{"compound": "BaSrO4", "space_group": "Cmmm", "system": "biaxial ε∥ = -0.5%, (100) plane", "method": "DFT-PBEsol", "remark": "doubtful: two programs disagree under PBEsol", "ε(0)": 20.8}
{"compound": "InAlSb2", "space_group": "P3m1", "system": "biaxial ε∥ = -1.5%, (0001) plane", "method": "DFT-r2SCAN", "unit cell dimension a [Å]": 4.419, "cell parameter along the c axis [Å]": 7.456, "mass per unit volume [g/cm^3]": 5.074, "⟨dNN⟩ [Å]": 2.704, "distance from antimony to the closest atom in its first coordination shell [Å]": 2.675, "longest Sb–X distance (X = first-shell neighbor) [Å]": 2.832}
{"compound": "Ru2PtAl3", "space_group": "Cmmm", "system": "at 4.5 GPa", "method": "SCAN", "volume per atom [A^3/atom]": 12.9}
{"compound": "K2MgTe2", "space_group": "Ibam", "method": "DFT-r2SCAN", "ΔEf [eV atom⁻¹]": -1.25}
{"compound": "Al3P2As", "space_group": "Imm2", "system": "+1.6% biaxial strain in the (001) plane", "method": "DD-r²SCANH", "calculated smallest valence-to-conduction band gap at the same k-point [eV]": 2.535}
{"compound": "BaAgGe3", "space_group": "I4mm", "method": "DFT-r2SCAN", "remark": "without LO-TO splitting", "highest Γ-point phonon frequency [cm^-1]": 196}
{"compound": "La4TeSe3At4", "space_group": "Cm", "method": "PET-MAD-S 1.6+D3(BJ) (machine-learned potential)", "lowest optical-branch frequency at the BZ center (negative for an imaginary mode) [cm^-1]": 30.05}
{"compound": "BePbPAs", "space_group": "I212121", "method": "DFT (LDA)", "remark": "doubtful: it includes the strain energy of another functional's geometry", "ΔEf [eV atom⁻¹]": 0.00}